Simulation summary

Within r²SCAN, a neutral vacant O site in tetragonal In2La2OSc2 [I4/mmm] (35-atom host supercell) is found to have a mean outward relaxation of the nearest neighbours around the defect of 0.106 angstrom and a max. displacement of host atoms of 0.119 angstrom. Within r²SCAN, Zr3SnO8 [I-42m] is found to have a volume per atom of 11.4 Å³/atom. Within r²SCAN, neutral antisite Zr on the Pd sublattice (site 3 of 4) in tetragonal MgPd9Zr2 [P4/mmm] (24 atoms per supercell, pure elements as reference) is found to have a formation energy of 1.83 eV. Within r²SCAN, the (1 0 0) orthorhombic FH2K3 surface [Immm] (film thickness 3.9 Å) is found to have a surface energy per unit area of 0.26 J m-2. Within rVV10, monoclinic Ga5InS2Te4 [Cm] is found to have a volume per atom of 29.3 Å³/atom. Within HSE06, a (11-20) film of NiSn (about 14 Å thick) is found to have a density of states within about 0.2 eV of the Fermi energy of 0.408 states/eV per atom. Within HSE12, the (010) surface of Pd3Te2 [Ibam] (10.9 Å film) is found to have a calculated VBM–CBM gap of 0.00 eV. Within vdW-DF, triclinic O10TaV3 [P1] (remark: doubtful: it includes the strain energy of another functional's geometry) is found to have an energy of mixing ΔE_mix (reference states: Ta2O5 and V2O5, both in space group C2/c) of 3.790 meV atom⁻¹. monoclinic Ga3InSSe2Te [Pm] was studied in rev-vdW-DF2, where its calculated VBM–CBM gap equals 0.47 eV. Within r²SCAN, the (100) surface of CaZn2GaSi [I-4m2] (8.0 Å film) is found to have a surface energy per unit area of 0.83 J m-2. Within HSE06, neutral antisite Sc on the Ir sublattice in orthorhombic IrO7Sc3 [C2221] (44-atom host supercell) (remark: not the ground state) is found to have a total magnetization of the cell of 8 μB and a largest local spin magnetic moment μ_spin of 1.328 μB. A neutral vacant S site in orthorhombic Cs2Cu2SSe [Amm2] (36-atom host supercell) was studied in HSE06, where its calculated max. energy gap near EF equals 1.968 eV and its calculated E_LUMO − E_HOMO equals 1.968 eV. Within MS0, a Hf dopant on a Ti site in hexagonal AlC3Cr2Ti2 [P63/mmc] (x_Hf = 25%) is found to have a density of states within about 0.4 eV of the Fermi energy of 0.361 states/eV per atom, a spin polarization around the Fermi energy of 36.20 %, a total magnetization of the cell of 7.87 μB and a largest local spin magnetic moment μ_spin of 2.060 μB. Within r²SCAN, a neutral vacant Sb site (4-fold site) in tetragonal MgPd4Sb3Sr2 [P-4m2] (30-atom host supercell) (remark: doubtful: the cell's symmetry or starting geometry may have kept it from a lower structure) is found to have a mean outward relaxation of the nearest neighbours around the defect of -0.854 angstrom and a max. displacement of host atoms of 0.861 angstrom. Within PBEsol, the (1 0 0) monoclinic Ta10W surface [C2/m] (film thickness 5.8 Å) is found to have a density of states within about 0.2 eV of the Fermi energy of 1.133 states/eV per atom. Within HSEsol, a Ta dopant on a vanadium site in orthorhombic Ag3Te4V [Pmn21] (1 of 4 replaced) is found to have a calculated max. energy gap near EF of 0.795 eV and a calculated E_LUMO − E_HOMO of 0.795 eV.